First-principles data

BeAl2Si34C36 in Cm, #8 was studied in DFT (r2SCAN), where its theoretical bandgap energy equals 2.00 eV. AlAs in Pbca, #61 was studied in hybrid DFT (HSE06), where its theoretical bandgap energy equals 2.41 eV. Experimentally, AlAs (phase not stated) has a band gap of 2.2 eV (at 0 or 4 K). Within DFT (r2SCAN), tetragonal MnFeAs in P4/nmm is found to have a theoretical bandgap energy of 0.00 eV. TlCu14In7Ga6O28 in P-3 was studied in r2SCANh, where its theoretical bandgap energy equals 1.43 eV. Y2Zr2O7 in Fd-3m, #227 was studied in hybrid DFT (HSE06), where its theoretical bandgap energy equals 4.39 eV. Li2CuVO4 in Pmn21, #31 was studied in hybrid DFT (HSE06), where its theoretical bandgap energy equals 2.77 eV. Tl3InO6 in R3 was studied in hybrid DFT (HSE06), where its theoretical bandgap energy equals 0.65 eV. Within r2SCAN+rVV10, Zn4PNCl2 in I-42m, #121 is found to have a theoretical bandgap energy of 1.91 eV.